Simulation summary

Within r²SCAN, the V_O + 2F defect close to the orthorhombic Hf0.5Zr0.5O2(100)/amorphous SiO2 interface (at a depth of 1.9 Å in amorphous SiO2 from interface 1) (remark: one site in one model; not checked against measurements) is found to have a binding energy (positive if bound) relative to 2 separate atoms of interstitial F 5.9 Å into the amorphous SiO2 (Fermi level at mid-gap of orthorhombic Hf0.5Zr0.5O2) of 4.56 eV and a binding energy (positive if bound) relative to 2 separate atoms of interstitial F 5.9 Å into the amorphous SiO2 (Fermi level at the CBM of orthorhombic Hf0.5Zr0.5O2) of 0.10 eV.